DFT results

GGA-PBEsol gives Fe2Pd5Ni3 (C2/m) a net spin moment of 1.0 μB/atom.

optPBE-vdW gives PtCo₃Al (Imm2) (fixed PtCu₃Al cell) a net spin moment of 0.9 μB/atom.

LDA gives CrPd5P (P4/mmm) a net spin moment of 0.5 μB/atom.

HSE12 predicts that Ca₂CrO₃I (P4/nmm) (fixed Ca₂CrO₃Br cell) has a net spin moment of 0.4 μB/atom.